According to r²SCAN, La$_{2}$Pt$_{4}$Zn$_{3}$In (space group P$\bar{4}$m2) has a wavelength (dip in reflectance) of 480 nm and a reflectance (dip in reflectance) of 42 %.
At the r²SCAN shifted to the HSE06 gap level, Cs$_{4}$AmO$_{6}$ (space group R$\bar{3}$c) shows a refractive index at 589 nm (across c) of 2.10 and a refractive index at 589 nm (along c) of 2.13.